r²SCAN run on TaHoO4 (space group C2/c, No. 15) finished: highest polar LO phonon frequency = 834 1/cm
r²SCAN+rVV10 and HSE06 run on CuC2O2N2H10Cl2 (space group P-1, No. 2) finished: highest polar LO phonon frequency = 3392 1/cm
r²SCAN run on ferroelectric TaLiO3 (space group R3c, No. 161) finished: highest polar LO phonon frequency = 851 1/cm
r²SCAN+U and HSE06 run on Sr2CoO2Cl2 (space group I4/mmm) finished: highest polar LO phonon frequency = 567 1/cm
r²SCAN+rVV10 and HSE06 run on Gd2(C3H2O6)3·6H2O (space group R32, No. 155) finished: highest polar LO phonon frequency = 3608 1/cm
r²SCAN run on wurtzite GaP finished: highest polar LO phonon frequency = 396 1/cm [expt.: GaP (F-43m): zone-centre LO phonon = 398 cm⁻¹]
r²SCAN+U and HSE06 run on ZnNiFeF6 (space group P42nm) finished: highest polar LO phonon frequency = 535 1/cm
r²SCAN run on Cu2BiLaO2S2 (space group P4mm, No. 99) finished: highest polar LO phonon frequency = 532 1/cm